SrInAlO4 (space group R3m, no. 160) was studied in GGA-PBE, where its electron effective mass equals 0.31 m_e.

cubic potassium zinc fluoride (-2.25% uniaxial strain along [001], other dimensions held) was studied in GGA-PBE, where its electron effective mass equals 0.45 m_e.

M'-YTaO4 (space group P2/c) (+1% biaxial strain in the (010) plane) was studied in LDA (remark: doubtful: the result may have an error that comes from the set-up or the analysis), where its electron effective mass equals 1.74 m_e.

Within r²SCAN, TaVO5 (space group P21/m) is found to have an electron effective mass of 2.86 m_e.

Within GGA-PBE, Na2AgCuO4 (space group Amm2, no. 38) is found to have an electron effective mass of 0.96 m_e.

An isolated sheet of cadmium iodide (+1% biaxial strain in its plane) was studied in GGA-PBEsol, where its electron effective mass equals 0.46 m_e.

Within GGA-PBE, B2NP (space group P3m1, no. 156) is found to have an electron effective mass of 0.42 m_e.

Within GGA-PBE, Si2GeO6 (space group C2, no. 5) (+1.5% biaxial strain in the (001) plane) is found to have an electron effective mass of 0.54 m_e.

trigonal GST (+2% uniaxial strain along [11-20], other dimensions held) was studied in rev-vdW-DF2 (remark: doubtful: the gap is so narrow that the bands may be inverted), where its electron effective mass equals 0.10 m_e.

Within GGA-PBE, W3MoO12 (space group P4mm, no. 99) (at 4 GPa) (remark: doubtful) is found to have an electron effective mass of 0.23 m_e.

Within LDA, NaBiS2 (space group R-3m) (+0.8% biaxial strain in the (0001) plane) is found to have an electron effective mass of 0.22 m_e.

lead sulfite (space group P2_1/m, no. 11) (+1.5% biaxial strain in the (010) plane) was studied in LAK, where its electron effective mass equals 0.66 m_e.

Within GGA-PBE, lithium orthotantalate (space group Pmn2_1, no. 31) (-0.5% uniaxial strain along [001]) is found to have an electron effective mass of 0.69 m_e.

In2GaAlO6 (space group Cm, no. 8) was studied in GGA-PBEsol, where its electron effective mass equals 0.22 m_e.

Within GGA-PBEsol, KSrHfBiO6 (space group F-43m) (+2.25% biaxial strain in the (001) plane) (remark: doubtful) is found to have an electron effective mass of 0.35 m_e.

Al5P4As (space group Cm, no. 8) was studied in GGA-PBEsol (remark: doubtful), where its electron effective mass equals 0.32 m_e.

Within r²SCAN+D3(BJ), In3GaTe2S2 (space group P3m1, no. 156) (+1.5% biaxial strain in the (0001) plane) is found to have an electron effective mass of 0.14 m_e.

Within rev-vdW-DF2, PZT 50/50 (space group Pmm2, no. 25) (-1.5% biaxial strain in the (001) plane) (remark: doubtful) is found to have an electron effective mass of 1.09 m_e.

AgLiTaNbO6 (space group R3, no. 146) was studied in GGA-PBE (remark: doubtful), where its electron effective mass equals 1.20 m_e.

Al4Se3S (space group P3m1, no. 156) was studied in LDA, where its electron effective mass equals 0.69 m_e.

Cd6Se5Te (space group R3, no. 146) was studied in GGA-PBEsol, where its electron effective mass equals 0.05 m_e.

Within GFN1-xTB (tight binding), WMo3S8 (space group Pmm2) (remark: doubtful: it relaxed to a cell whose proportions differ from the given one's by over 8%) is found to have an electron effective mass of 0.83 m_e.

Within LDA, Ga3AlAsP2Sb (space group Aem2, no. 39) is found to have an electron effective mass of 0.15 m_e.

BaCaF4 (space group R-3m, no. 166) (+1.5% biaxial strain in the (11-20) plane, other dimensions held) was studied in GGA-PBEsol, where its electron effective mass equals 0.50 m_e.